Simulation summary

[optB88-vdW] Cu₂Ti, thin (001)-oriented layer, about 9 Å thick (on the ordered crystal's own axes), with Si for the outermost Cu: density of states N(E) averaged over approximately E_F ± 0.2 eV = 0.736 states/eV per atom
[PBE] CuCo [P6̄m2, no. 187]: density of states N(E) averaged over approximately E_F ± 0.2 eV = 0.977 states/eV per atom, average Fermi velocity = 3.202 10⁵ m/s, spin polarization near the Fermi level = -64.68 %, maximum local spin moment = 1.596 μ_B
[PBEsol] TiCeS₂ [R3̄m, no. 166], (112̄0) surface, 5.6 Å film: density of states N(E) averaged over approximately E_F ± 0.2 eV = 2.226 states/eV per atom
[PBEsol] Pt2Mo-type VNi2 [Immm], (010) surface, 8.8 Å film: density of states N(E) averaged over approximately E_F ± 0.2 eV = 1.268 states/eV per atom
[LDA] HfTi2N3 [Immm]: density of states N(E) averaged over approximately E_F ± 0.2 eV = 0.418 states/eV per atom
[PBEsol] Mg₃Pd [Pm3̄m, no. 221], (111) surface, 7.2 Å film (remark: doubtful): density of states N(E) averaged over approximately E_F ± 0.2 eV = 0.526 states/eV per atom
[PBEsol] Pd [Fm-3m], (111) surface, 9.1 Å film: density of states N(E) averaged over approximately E_F ± 0.2 eV = 2.340 states/eV per atom
[PBE] hexagonal GST124 [R3̄m, no. 166], (101̄1) surface, 7.5 Å film: density of states N(E) averaged over approximately E_F ± 0.2 eV = 0.635 states/eV per atom
[PBEsol] NiRuSi₄ [P4/mmm, no. 123], (101) surface, 9.5 Å film: density of states N(E) averaged over approximately E_F ± 0.2 eV = 0.519 states/eV per atom
[rev-vdW-DF2] HfVSe4 [C2/m], sheet, 1 layer: density of states N(E) averaged over approximately E_F ± 0.2 eV = 0.458 states/eV per atom, spin polarization near the Fermi level = 78.48 %, maximum local spin moment = 1.199 μ_B
[PBE] HfZr [P-6m2]: density of states N(E) averaged over approximately E_F ± 0.2 eV = 0.894 states/eV per atom, average Fermi velocity = 3.325 10⁵ m/s
[r2SCAN] MoW₂N₃ [P6̄m2, no. 187], (112̄0) surface, 4.3 Å film: density of states N(E) averaged over approximately E_F ± 0.2 eV = 0.606 states/eV per atom
[r2SCAN] Au₂Sc, thin (001)-oriented layer, about 13 Å thick, with Ag for the outermost Au (remark: doubtful): density of states N(E) averaged over approximately E_F ± 0.2 eV = 0.514 states/eV per atom
[PBEsol] ZrNi4As2 [P42/mnm], (001) surface, 3.7 Å film: density of states N(E) averaged over approximately E_F ± 0.2 eV = 0.997 states/eV per atom
[PBE] WTi₂Si₆ [C2/m, no. 12], (100) surface, 8.1 Å film: density of states N(E) averaged over approximately E_F ± 0.2 eV = 0.460 states/eV per atom
[PBEsol] Al₅CuNiPt₂ [P3m1, no. 156], (112̄0) surface, 8.1 Å film: density of states N(E) averaged over approximately E_F ± 0.2 eV = 0.525 states/eV per atom
[PBE] NiAl3 [R-3m], (11-20) surface, 8.6 Å film: density of states N(E) averaged over approximately E_F ± 0.2 eV = 0.433 states/eV per atom
[WC] rock-salt zirconium nitride, (001) surface, 9.1 Å film: density of states N(E) averaged over approximately E_F ± 0.2 eV = 0.416 states/eV per atom
[LDA] NiFeAs₄ [R3̄m, no. 166], (112̄0) surface, 8.2 Å film (remark: doubtful): density of states N(E) averaged over approximately E_F ± 0.2 eV = 0.650 states/eV per atom
[RPBE+D3] LiGeSi [R3m, no. 160], (112̄0) surface, 7.7 Å film: density of states N(E) averaged over approximately E_F ± 0.2 eV = 0.208 states/eV per atom
[PBEsol] Al₂Zn [Immm, no. 71]: density of states N(E) averaged over approximately E_F ± 0.2 eV = 0.373 states/eV per atom
[PBE+rVV10L] Pt₄GeSi [C2/m, no. 12], (010) surface, 8.0 Å film: density of states N(E) averaged over approximately E_F ± 0.2 eV = 0.529 states/eV per atom
[PBEsol+D3(BJ)] CdLi₂SiGe₂ [R3m, no. 160]: density of states N(E) averaged over approximately E_F ± 0.2 eV = 0.241 states/eV per atom
[vdW-DF-C09] NiSb₂Te₄ [R3̄m, no. 166], two-dimensional crystal, 2 layers: density of states N(E) averaged over approximately E_F ± 0.2 eV = 0.691 states/eV per atom
[PBEsol] MnS₂ (manganese disulfide) [Pa3̄, no. 205], (001) surface, 10.9 Å film: density of states N(E) averaged over approximately E_F ± 0.2 eV = 0.767 states/eV per atom, spin polarization near the Fermi level = -54.37 %, maximum local spin moment = 2.762 μ_B
[WC] VNiSi [F-43m], (110) surface, 3.9 Å film (remark: doubtful): density of states N(E) averaged over approximately E_F ± 0.2 eV = 0.383 states/eV per atom, spin polarization near the Fermi level = 68.43 %
[MS2] NbAs₂ (niobium diarsenide) [C2/m, no. 12], (110) surface, 9.3 Å film: density of states N(E) averaged over approximately E_F ± 0.2 eV = 0.402 states/eV per atom
[PBEsol] Mo [Im-3m], (111) surface, 5.4 Å film: density of states N(E) averaged over approximately E_F ± 0.2 eV = 1.265 states/eV per atom
[PBE] Fe₆Mn [C2/m, no. 12], (100) surface, 10.1 Å film (remark: doubtful): density of states N(E) averaged over approximately E_F ± 0.2 eV = 1.291 states/eV per atom, spin polarization near the Fermi level = -13.71 %, maximum local spin moment = 2.538 μ_B
[PBE+D3(BJ)] SnVSSe₃ [Cm, no. 8]: density of states N(E) averaged over approximately E_F ± 0.2 eV = 0.479 states/eV per atom, spin polarization near the Fermi level = 35.00 %, maximum local spin moment = 0.732 μ_B
[PBE] Ta₂CS [R3̄m, no. 166], (112̄0) surface, 11.3 Å film: density of states N(E) averaged over approximately E_F ± 0.2 eV = 0.489 states/eV per atom
[r2SCAN] Fe₄Mn₃ [R3̄m, no. 166], (0001) surface, 11.2 Å film: density of states N(E) averaged over approximately E_F ± 0.2 eV = 0.871 states/eV per atom, spin polarization near the Fermi level = 11.96 %, maximum local spin moment = 3.092 μ_B